Computed values

Pt2ZnCoO4 in P2/m
functional: DFT (PBEsol)
remark: doubtful
density of states within about 0.4 eV of the Fermi level: 0.515 states/eV per atom

monoclinic TiVSi4 in C2, Zr on the Ti site, 1 in 6
functional: rev-vdW-DF2
density of states within about 0.4 eV of the Fermi level: 0.488 states/eV per atom

monoclinic W5Mo2C7 in Cm, neutral W vacancy (site 4 of 5), 42-atom cell
functional: r2SCAN meta-GGA
density of states within about 0.4 eV of the Fermi level: 0.204 states/eV per atom

orthorhombic HfZrTi6N8 in Amm2
functional: rSCAN
density of states within about 0.4 eV of the Fermi level: 0.386 states/eV per atom